C20H8Br2Mn2O8S2 in P-1 by DFT-r2SCAN => calculated direct band gap 2.245 eV
In2Ga3AsSb4 in R3m by DFT-HSE06 => calculated direct band gap 0.174 eV
Pb2TiO4 in I4/mmm, at 12 GPa by evGW0@PBEsol => calculated direct band gap 2.129 eV
Cu2ZnSnS4 in Fmm2 by B3PW91 => calculated direct band gap 1.473 eV
C10H6Tl2F4N4 in C2/m by PBEsol+D3 => calculated direct band gap 1.921 eV
lithium azide (LiN3) in R-3m by GW (G0W0@HSE06) => calculated direct band gap 7.957 eV
half-Heusler ZrPdPb in F-43m by DFT-HSE06 => calculated direct band gap 1.394 eV, G_VRH 55.50 GPa, VRH Young's modulus 144.5 GPa, elastic modulus C11 183.0 GPa, elastic modulus C12 91.01 GPa, elastic modulus C44 62.92 GPa
PbMg2SeTe2 in Cm, on the lattice of PbCd2SeTe2 by GLLB-SC => calculated direct band gap 3.341 eV
Mg2CdHgTe4 in I-4, biaxially strained by +3% in the (001) plane by TASK => calculated direct band gap 2.113 eV
Sr4SeTe3 in Cmmm, [100] axis strained uniaxially by +1.2% by DFT-r2SCAN => calculated direct band gap 2.114 eV
BaSc2Te4O12 in P-1, [100] axis strained uniaxially by -3.6% by sX-LDA => calculated direct band gap 4.601 eV, median optical transition energy E_med 8.496 eV
Mg2Cd4Se2S3Te in Cm, +3.6% [100]/[010] shear strain by GW (G0W0@r2SCAN) => calculated direct band gap 2.181 eV
Pb3ZnSSe3 in Amm2 by DFT-HSE06 => calculated direct band gap 1.014 eV
Ba4Zn2PNAs2 in Pm by r2SCAN50 => calculated direct band gap 3.370 eV
BeHg2SSe2 in Cmc21 by DFT-HSE06 => calculated direct band gap 1.306 eV, direction-averaged hole mass mh (harmonic mean) 0.249 m_e
GaBN2 in P3m1, biaxially strained by +2% in the (0001) plane by GW (G0W0@r2SCAN) => calculated direct band gap 4.960 eV
anorpiment (As2S3) in P-1, at 1 GPa by r2SCAN+D3(BJ) => calculated direct band gap 2.164 eV; vs observed: As2S3 (phase not stated) at ambient pressure: smallest direct gap = 2.9 eV (single crystal, 10 K, strong direct-transition edge, optical absorption)
C14H4S12 in P21 by HSE06+D3 => calculated direct band gap 2.194 eV, direction-averaged hole mass mh (harmonic mean) 1.185 m_e
Pb2Hf2ZrO8 in C2/m by DFT-PBEsol => calculated direct band gap 3.388 eV
dolomite CaMgC2O6 in R-3 by GW (G0W0@r2SCAN) => calculated direct band gap 9.357 eV
CuNCO in P21/m, biaxially strained by -0.75% in the (001) plane by evGW@r2SCAN => calculated direct band gap 5.438 eV
anti-K2NiF4-type Ca4Bi2O, [100] axis strained uniaxially by +1% by DFT-HSE06 => calculated direct band gap 1.770 eV, direction-averaged hole mass mh (harmonic mean) 0.224 m_e, strain energy 0.632 meV atom⁻¹, tension-positive uniaxial stress 0.841 GPa
Cd3Mg2SSe4 in R3m by DFT-HSE06 => calculated direct band gap 1.990 eV
CIN in R3m by r2SCAN+D3(BJ)+SOC => calculated direct band gap 4.504 eV